First-principles data

- RuRh, (10-11) film, about 9 Å thick ({20-21} on the underlying hexagonal axes), with Ni for the outermost Rh: HSE06 computed E<sub>g</sub> 0.00 eV
- YHfCoAs<sub>2</sub> (space group P6<sub>3</sub>mc, No. 186): PBEsol (remark: doubtful: the gap is so narrow that the bands may be crossed or inverted) computed E<sub>g</sub> 0.13 eV
- CoNi<sub>3</sub>Cu<sub>2</sub> (space group P3m1, No. 156), (11-20) facet, film 3.7 angstroms in thickness: HSE06 computed E<sub>g</sub> 0.00 eV
- NbNiB<sub>2</sub> (space group Pnma, No. 62), (001) facet, film 12.2 angstroms in thickness: r2SCAN computed E<sub>g</sub> 0.00 eV
- Ag<sub>9</sub>Cu (space group P4/m, No. 83), (110) facet, film 9.0 angstroms in thickness: r2SCAN+SOC computed E<sub>g</sub> 0.00 eV
- Sc5CN4 (space group I4/m), (110) surface, 10.1 Å film: optB88-vdW computed E<sub>g</sub> 0.00 eV
- AuCu3-type YbSn<sub>3</sub>, (111) facet, film 5.3 angstroms in thickness: PBEsol (remark: 4f levels left out) computed E<sub>g</sub> 0.00 eV
- SrMnPdAs<sub>2</sub> (space group I-4m2, No. 119), (100) facet, film 6.2 angstroms in thickness: PBEsol computed E<sub>g</sub> 0.00 eV